First-principles data

rhombohedral ordered InSe₀.₅S₀.₅ in R3m, 2D slab, thickness of 4 layers by HSE06@PBE (remark: doubtful) => ionisation energy 6.3 eV
SiGe in Pnma, (001) surface, 3.4 Å film, hydrogen-capped by rev-vdW-DF2 => ionisation energy 5.0 eV
brizziite (sodium antimonate), (112̄0) face, 10.7 Å slab by DFT (LDA) => ionisation energy 7.3 eV
monoclinic ordered SnS₀.₅Se₁.₅ in Cm, 2D slab, 1L by TPSS (remark: doubtful) => ionisation energy 6.1 eV
B₂NP, (112̄0)-cut slab, thickness t ≈ 7 Å (ordered-cell indices) by DFT (LDA) => ionisation energy 5.2 eV
trigonal WSSe in P3̄m1, 2D slab, thickness of 2 layers by HSEsol => ionisation energy 5.0 eV
tetragonal lanthanum oxychloride (100) surface in P4/nmm, 6.2 Å slab by DFT (r2SCAN) => ionisation energy 5.6 eV
hexagonal RbSn₃ (0001) surface in P6₃/mmc, 5.4 Å slab by DFT-PBEsol => ionisation energy 3.5 eV